First-principles data

Crystal, Space group, System, Theory, Remark, Result
HAlO2, -, "sheet, +2.4% uniaxial strain in its plane, at right angles to a shortest lattice vector, other dimensions held", PBE, doubtful: the differences between the cells may be largely numerical noise or rounding, hole eff. mass (directional harmonic avg.) 0.762 m0
monoclinic TlGaSeTe, "Pm, #6", -, PBEsol, -, formation enthalpy -0.42 eV atom⁻¹